Computed values

Task: estimate the HSE06 result for KNaCu2Se2 (P-3m1) (-2% biaxial strain in the (0001) plane) (remark: without LO-TO splitting).
Answer: highest phonon wavenumber at q = 0 (without LO–TO splitting) 221 1/cm

Task: estimate the r²SCAN result for NbTiMo4 (Cmm2) (remark: without LO-TO splitting).
Answer: highest phonon wavenumber at q = 0 (without LO–TO splitting) 255 1/cm

Task: estimate the rVV10 result for Ga8TeSe7 (P3m1) (+0.75% uniaxial strain along [11-20]) (remark: without LO-TO splitting).
Answer: highest phonon wavenumber at q = 0 (without LO–TO splitting) 283 1/cm

Q: What does GFN1-xTB (tight binding) give for GeSi5C2 (Pmm2) (+1.2% uniaxial strain along [100]) (remark: without LO-TO splitting)?
A: The highest phonon wavenumber at q = 0 (without LO–TO splitting) is 547 1/cm.

Q: What does PET-OMAD-S (machine-learned potential) give for Al2 Ga1 P1 Sb2 (P3m1) (remark: without LO-TO splitting)?
A: The highest phonon wavenumber at q = 0 (without LO–TO splitting) is 405 1/cm.

Q: What does r2SCAN+D3(BJ) give for Br1 Ga1 I2 (C2/m) (at 3 GPa) (remark: without LO-TO splitting)?
A: The highest phonon wavenumber at q = 0 (without LO–TO splitting) is 293 1/cm.

Q: What does GGA-PBEsol give for Ge1 Si2 W6 (P-62m) (remark: without LO-TO splitting)?
A: The highest phonon wavenumber at q = 0 (without LO–TO splitting) is 381 1/cm.

Q: What does r²SCAN give for AuAsTe4 (C2/m) (+0.75% uniaxial strain along [100]) (remark: without LO-TO splitting)?
A: The highest phonon wavenumber at q = 0 (without LO–TO splitting) is 150 1/cm.

Q: What does PET-OMAD-S (machine-learned potential) give for Ca2 Rh1 (Fm-3m) (remark: without LO-TO splitting)?
A: The highest phonon wavenumber at q = 0 (without LO–TO splitting) is 203 1/cm.

Task: estimate the PET-MAD-S 1.6 (machine-learned potential) result for I6 In1 Se1 Tl1 (I-4) (remark: without LO-TO splitting).
Answer: highest phonon wavenumber at q = 0 (without LO–TO splitting) 181 1/cm

Q: What does BLYP give for Ga1 Nb2 P1 (R-3m) (remark: without LO-TO splitting)?
A: The highest phonon wavenumber at q = 0 (without LO–TO splitting) is 380 1/cm.

Q: What does HSE06 give for Ag1 Au1 In1 Pd1 (I-4m2) (-3.6% biaxial strain in the (100) plane) (remark: without LO-TO splitting)?
A: The highest phonon wavenumber at q = 0 (without LO–TO splitting) is 176 1/cm.

Task: estimate the GGA-PBEsol result for V2Mn (I4/mmm) (remark: without LO-TO splitting).
Answer: highest phonon wavenumber at q = 0 (without LO–TO splitting) 359 1/cm

Q: What does GGA-PBEsol give for Co1 Ge3 La1 (I4mm) (remark: without LO-TO splitting)?
A: The highest phonon wavenumber at q = 0 (without LO–TO splitting) is 285 1/cm.

Q: What does SevenNet-0 (machine-learned potential) give for Bi1 Na1 O6 Sc2 (R3) (remark: without LO-TO splitting)?
A: The highest phonon wavenumber at q = 0 (without LO–TO splitting) is 608 1/cm.

Task: estimate the r²SCAN result for Be2 Cd3 S1 Te4 (Imm2) (at 6 GPa) (remark: without LO-TO splitting).
Answer: highest phonon wavenumber at q = 0 (without LO–TO splitting) 586 1/cm